Simulation summary

Calculations on interstitial Au in InAl3P4 in P-43m (an ordered alloy, with the pure elements as reservoirs) with hybrid DFT (HSE06) (remark: a lower state may be missing; not checked against measurements) yield a formation energy with the Fermi level at midgap of 2.27 eV, a lowest-formation-energy charge state at midgap of 1 e, a defect formation energy of the +1 charge state for E<sub>F</sub> at the valence band edge of 1.07 eV, a defect formation energy of the 0 charge state for E<sub>F</sub> at the valence band edge of 2.87 eV and a defect formation energy of the -1 charge state for E<sub>F</sub> at the valence band edge of 4.96 eV.
With rev-vdW-DF2 with HSE06 band edges, we obtain for interstitial K in wurtzite CdS in P63mc (with the pure elements as reservoirs) (remark: a lower state may be missing; not checked against measurements) a formation energy with the Fermi level at midgap of -0.68 eV and a lowest-formation-energy charge state at midgap of 1 e.
Calculations on Ag substituting for Al in GaAl<sub>7</sub>N<sub>8</sub> in Cm (ordered alloy, Wyckoff position 2a, coordinated by 4 N at an average distance of 1.90 Å, chemical potentials referenced to the elemental phases) with hybrid DFT (HSE06) (remark: not checked against measurements) yield a formation energy with the Fermi level at midgap of 7.37 eV, a lowest-formation-energy charge state at midgap of -2 e, a defect formation energy of the +1 charge state for E<sub>F</sub> at the valence band edge of 7.70 eV, a defect formation energy of the 0 charge state for E<sub>F</sub> at the valence band edge of 8.57 eV, a defect formation energy of the -1 charge state for E<sub>F</sub> at the valence band edge of 10.20 eV and a defect formation energy of the -2 charge state for E<sub>F</sub> at the valence band edge of 12.60 eV.
Calculations on Au substituting for Al in In<sub>3</sub>AlAs<sub>4</sub> in P-43m (atomically ordered alloy, each species in equilibrium with its pure elemental phase) with rev-vdW-DF2 with HSE06 band edges (remark: a lower state may be missing; not checked against measurements) yield a formation energy with the Fermi level at midgap of 2.46 eV and a lowest-formation-energy charge state at midgap of 0.00 e.
Calculations on Si substituting for O in rhombohedral BaTiO<sub>3</sub> (μ<sub>i</sub> = μ<sub>i</sub>(pure element) for every species) with hybrid DFT (HSE06) (remark: an unsure finite-size correction; not checked against measurements) yield a formation energy with the Fermi level at midgap of 2.82 eV, a lowest-formation-energy charge state at midgap of 6 e and a defect formation energy of the +6 charge state for E<sub>F</sub> at the valence band edge of -9.66 eV.
With rev-vdW-DF2 with HSE06 band edges, we obtain for interstitial Cr in MgZnSe2 in P-4m2 (an ordered alloy, with the pure elements as reservoirs) (remark: a lower state may be missing; not checked against measurements) a formation energy with the Fermi level at midgap of 2.02 eV and a lowest-formation-energy charge state at midgap of 1 e.
With rev-vdW-DF2 with HSE06 band edges, we obtain for Nb on Ga's site in GaAlSb2 in P-4m2 (an ordered alloy, with the pure elements as reservoirs) (remark: not checked against measurements) a formation energy with the Fermi level at midgap of 2.50 eV and a lowest-formation-energy charge state at midgap of 0.00 e.
Calculations on Li substituting for Al in InAl<sub>3</sub>As<sub>4</sub> in P-43m (atomically ordered alloy, each species in equilibrium with its pure elemental phase) with rev-vdW-DF2 with HSE06 band edges (remark: not checked against measurements) yield a formation energy with the Fermi level at midgap of 0.90 eV and a lowest-formation-energy charge state at midgap of -2 e.
Calculations on I on Te's site in 2H-MoTe2 in P63/mmc (with the pure elements as reservoirs) with rev-vdW-DF2 with HSE06 band edges (remark: not checked against measurements) yield a formation energy with the Fermi level at midgap of 0.72 eV and a lowest-formation-energy charge state at midgap of 1 e.
Calculations on Ge substituting for Bi in rhombohedral Bi<sub>2</sub>Se<sub>3</sub> (μ<sub>i</sub> = μ<sub>i</sub>(pure element) for every species) with hybrid DFT (HSE06) (remark: not checked against measurements) yield a formation energy with the Fermi level at midgap of 0.80 eV, a lowest-formation-energy charge state at midgap of -1 e, a defect formation energy of the +1 charge state for E<sub>F</sub> at the valence band edge of 0.48 eV and a defect formation energy of the -1 charge state for E<sub>F</sub> at the valence band edge of 1.22 eV.
Calculations on W substituting for Mg in normal spinel MgAl<sub>2</sub>O<sub>4</sub> (μ<sub>i</sub> = μ<sub>i</sub>(pure element) for every species) with hybrid DFT (HSE06) (remark: a hybrid suits this metal reservoir poorly; not checked against measurements) yield a formation energy with the Fermi level at midgap of 6.23 eV, a lowest-formation-energy charge state at midgap of 2 e, a defect formation energy of the +4 charge state for E<sub>F</sub> at the valence band edge of -5.07 eV, a defect formation energy of the +3 charge state for E<sub>F</sub> at the valence band edge of -3.29 eV, a defect formation energy of the +2 charge state for E<sub>F</sub> at the valence band edge of -0.95 eV and a defect formation energy of the +1 charge state for E<sub>F</sub> at the valence band edge of 3.45 eV.
Calculations on K on Mg's site in MgZn3Se4 in P-43m (an ordered alloy, with the pure elements as reservoirs) with r2SCAN with HSE06 band edges (remark: not converged with the cell's size; not checked against measurements) yield a formation energy with the Fermi level at midgap of 2.51 eV and a lowest-formation-energy charge state at midgap of -1 e.
With rev-vdW-DF2 with HSE06 band edges, we obtain for C substituting for S in Ge<sub>4</sub>SeS<sub>3</sub> in P-1 (ordered alloy, Wyckoff site 2i with 3 Ge neighbors at an average distance of 2.43 Å, chemical potentials of the pure elements) (remark: not checked against measurements) a formation energy with the Fermi level at midgap of 3.31 eV and a lowest-formation-energy charge state at midgap of -2 e.
With rev-vdW-DF2 with HSE06 band edges, we obtain for a Fe interstitial defect in MgZn<sub>7</sub>Se<sub>8</sub> in F-43m (atomically ordered alloy, each species in equilibrium with its pure elemental phase) (remark: a lower state may be missing; not checked against measurements) a formation energy with the Fermi level at midgap of 2.54 eV and a lowest-formation-energy charge state at midgap of 1 e.
With rev-vdW-DF2 with HSE06 band edges, we obtain for Se substituting for N in YAl<sub>3</sub>N<sub>4</sub> in Cm (ordered alloy, Wyckoff position 2a, coordinated by 4 Al at an average distance of 2.02 Å, chemical potentials referenced to the elemental phases) (remark: not converged with the cell's size; not checked against measurements) a formation energy with the Fermi level at midgap of -0.03 eV and a lowest-formation-energy charge state at midgap of 1 e.
With r2SCAN with HSE06 band edges, we obtain for Sr substituting for Zr in PbZrO<sub>3</sub> in Pbam (μ<sub>i</sub> = μ<sub>i</sub>(pure element) for every species) (remark: not checked against measurements) a formation energy with the Fermi level at midgap of 4.06 eV and a lowest-formation-energy charge state at midgap of -2 e.